First-principles data

| Compound | Symmetry | System | Theory | Lowest optical phonon frequency at Γ (imaginary shown as negative) [cm-1] |
|---|---|---|---|---|
| CdMgSTe | R3m | +2% biaxial strain in the (10-10) plane | PBE | 54.57 |
| AgAuI2 | No. 156 | - | PBEsol | 10.93 |
| zinc-blende CdTe | F-43m | -0.75% biaxial strain in the (001) plane | PET-OMAD-S (machine-learned potential) | 144.3 |
| greenockite (CdS) | - | (0001) biaxial strain, ε = +1.5% | PBE | 44.29 |